DFT results

DFT-LDA gives Rb2WCl6 [Fm-3m] a density of states within about 0.2 eV of the Fermi level of 1.282 states/eV per atom.

PBE+D3(BJ) predicts that Cu₂OSe [P-4m2, no. 115] ([100], [001] shear strain component = +4.5%) has a density of states within about 0.2 eV of the Fermi level of 0.442 states/eV per atom and a mean Fermi velocity of 4.556 10⁵ m/s.